Relaxed structures from a DFT study of the recoil ejection of F from the surface of initially bare Mo(110), then modified (added F: 4.8 per nm²)

They can include metastable forms, forms that only their symmetry keeps from distorting, and reference structures, such as a clean host or a free molecule. Many lattices were held, and may come from another functional. Learned potentials proposed many of the starting structures, and made any amorphous part.

A slab (4 F and 60 Mo atoms), relaxed in r2SCAN with the first 24 atoms held:
64
Lattice="10.4275 0 0 -3.7918 8.0437 0 0 0 24.3" pbc="T T F"
Mo 1.422 0.67 2
Mo 6.636 0.67 2
Mo -0.948 2.011 2
Mo 4.266 2.011 2
Mo 1.896 3.352 2
Mo 7.11 3.352 2
Mo -0.474 4.692 2
Mo 4.74 4.692 2
Mo -2.844 6.033 2
Mo 2.37 6.033 2
Mo 0 7.373 2
Mo 5.214 7.373 2
Mo 0 0 4.223
Mo 5.214 0 4.223
Mo 2.844 1.341 4.223
Mo 8.058 1.341 4.223
Mo 0.474 2.681 4.223
Mo 5.688 2.681 4.223
Mo -1.896 4.022 4.223
Mo 3.318 4.022 4.223
Mo 0.948 5.363 4.223
Mo 6.162 5.363 4.223
Mo -1.422 6.703 4.223
Mo 3.792 6.703 4.223
Mo 1.423 0.659 6.447
Mo 6.635 0.682 6.447
Mo -0.947 2.02 6.444
Mo 4.261 2.009 6.444
Mo 7.107 3.346 6.442
Mo 1.893 3.359 6.444
Mo -0.476 4.685 6.448
Mo 4.74 4.705 6.447
Mo 2.368 6.028 6.446
Mo 5.21 7.37 6.443
Mo -2.837 6.031 6.453
Mo 0.006 7.371 6.455
Mo 5.211 0.006 8.67
Mo 10.408 0.023 8.672
Mo 8.057 1.334 8.683
Mo 2.831 1.365 8.671
Mo 0.479 2.678 8.659
Mo 5.665 2.697 8.684
Mo 3.324 4.019 8.685
Mo 8.533 4.015 8.708
Mo 0.949 5.357 8.714
Mo 6.17 5.37 8.666
Mo -1.402 6.674 8.708
Mo 3.788 6.724 8.684
Mo 1.45 0.609 10.777
Mo 6.622 0.825 10.838
Mo -0.905 2.038 10.846
Mo 7.119 3.4 10.779
Mo 4.641 4.796 10.833
Mo 2.32 6.049 10.775
Mo 7.503 6.143 10.83
Mo -0.021 7.497 10.823
Mo 4.365 1.89 10.85
Mo 1.859 3.325 10.856
Mo -0.376 4.456 10.924
Mo 5.25 7.213 10.854
F 8.377 0.619 12.284
F 3.662 3.321 12.287
F -2.202 4.766 12.294
F 0.583 6.073 12.294
